| compound | system | functional | remark | result |
|---|---|---|---|---|
| B on a Si site at the Si-terminated NiSi2(111)/N-terminated TiN(111) coincidence interface | Γ = 1/0.88 atoms/nm², 7:12 interface supercell, twisted by 10.9°, TiN lattice strained -2.8% and -2.8% | r²SCAN | this method missed its lab check; an idealized interface, with no sites tried inside the TiN; the conductor would break within itself first; the fracture surfaces are metastable | Rice-Wang change in the work of separation per solute atom (negative if embrittling) (solute on the NiSi2 fracture surface) 0.01 eV; change in the work of separation per area (solute on the NiSi2 fracture surface) 0.00 J/m² |
| substitutional W on the Sc site at the Al3Sc(111)/Ru(0001) coincidence interface | 0.87 nm² of interface per solute atom, supercell with 3:13 surface cells, rotation angle 16.1°, in-plane strains in Ru of 2.7% and 2.7% | GGA-PBEsol | the same calculation in r2SCAN missed its lab check; an idealized interface, with no sites tried inside the Ru; the conductor would break within itself first | Rice-Wang change in the work of separation per solute atom (negative if embrittling) (solute on the Al3Sc fracture surface) 0.17 eV |
| Ru at the coincidence interface of Ir(111) with Ti(0001) | one solute atom per 1.02 nm², matched at 16:13 surface cells, rotated by 13.9°, Ti strained by 2.7% and 2.7% | RPBE | the same calculation in r2SCAN missed its lab check; an idealized interface, with no sites tried inside the Ti; the interface's composition is only metastable; a lower structure may exist; the conductor would break within itself first | Rice-Wang change in the work of separation per solute atom (negative if embrittling) (solute on the Ti fracture surface) -0.24 eV |
| Cu-segregated Rh(111)/TiN(001) coincidence interface | Γ = 1/1.00 atoms/nm², 16:11 interface supercell, twisted by 4.3°, TiN lattice strained 2.4% and -0.8% | GGA-PBEsol | the same calculation in r2SCAN missed its lab check; an idealized interface, with no sites tried inside the TiN | Rice-Wang change in the work of separation per solute atom (negative if embrittling) (solute on the Rh fracture surface) -0.16 eV |
| interstitial Al at the Σ5 (210)[001] symmetric tilt grain boundary in rock-salt TiN | one solute atom per 0.80 nm² | r²SCAN | not checked against measurements | Rice-Wang change in the work of separation per solute atom (negative if embrittling) (solute at its most stable site on either fracture surface) -1.11 eV; change in the work of separation per area (solute at its most stable site on either fracture surface) -0.22 J/m²; free-surface segregation energy from an interstitial site in bulk TiN (negative if bound) (solute at its most stable site on either fracture surface) -8.46 eV |
| Pt at the Σ13 (510)[001] symmetric tilt grain boundary in bcc Mo | one solute atom per 0.76 nm² | GGA-PBEsol | only its sign in r2SCAN was checked against measurements | Rice-Wang change in the work of separation per solute atom (negative if embrittling) (solute at its most stable site on either fracture surface) -0.99 eV |
| Zn-segregated Ru(0001)/TiN(001) coincidence interface | Γ = 1/1.01 atoms/nm², 16:11 interface supercell, twisted by 4.3°, TiN lattice strained 3.1% and -0.2% | GGA-PBEsol | the same calculation in r2SCAN missed its lab check; an idealized interface, with no sites tried inside the TiN | Rice-Wang change in the work of separation per solute atom (negative if embrittling) (solute on the TiN fracture surface) 1.88 eV |
| Ti-doped Mo(110)/bilayer graphene coincidence interface | one solute in every 1.12 nm², 16:22 surface cells coincident, 6.2° twist, graphene lattice strained by -0.1% and -2.6% | RPBE+D4 | the same calculation in r2SCAN missed its lab check; an idealized interface, with no sites tried inside the graphene; its dispersion energy is unsure; its electronic state is unsure | Rice-Wang change in the work of separation per solute atom (negative if embrittling) (solute on the graphene fracture surface) 4.70 eV |
| Mg substituting for Co at the coincidence interface of Si-terminated CoSi2(111) with β-Si3N4(0001) | one solute atom per 0.49 nm², matched at 4:1 surface cells, rotated by 0°, Si3N4 strained by -1.2% and -1.2% | RPBE | the same calculation in r2SCAN missed its lab check; an idealized interface, with no sites tried inside the Si3N4; depends on the coverage, as the cell is narrow; the fracture surfaces are metastable | Rice-Wang change in the work of separation per solute atom (negative if embrittling) (solute on the CoSi2 fracture surface) -0.55 eV |
| Na segregated to the coincidence interface between Cu(111) and Ru(0001) | 0.72 nm² of interface per solute atom, supercell with 13:12 surface cells, rotation angle 16.1°, in-plane strains in Ru of -2.7% and -2.7% | RPBE | the same calculation in r2SCAN missed its lab check; an idealized interface, with no sites tried inside the Ru; the conductor would break within itself first | Rice-Wang change in the work of separation per solute atom (negative if embrittling) (solute on the Cu fracture surface) -1.93 eV |
| IrAl(110) / TaN(0001) (WC type, Ta-terminated) coincidence interface containing interstitial F | Γ = 1/1.14 atoms/nm², 9:16 interface supercell, twisted by 5.9°, TaN lattice strained -0.4% and -4.2% | GGA-PBEsol | the same calculation in r2SCAN missed its lab check; an idealized interface, with no sites tried inside the TaN; the conductor would break within itself first | Rice-Wang change in the work of separation per solute atom (negative if embrittling) (solute on the IrAl fracture surface) -2.47 eV |
| Ni at the Σ27 (115)[1-10] symmetric tilt grain boundary in fcc Cu | one solute atom per 1.00 nm² | r²SCAN | only its sign was checked against measurements | Rice-Wang change in the work of separation per solute atom (negative if embrittling) (solute at its most stable site on either fracture surface) 0.03 eV; change in the work of separation per area (solute at its most stable site on either fracture surface) 0.00 J/m² |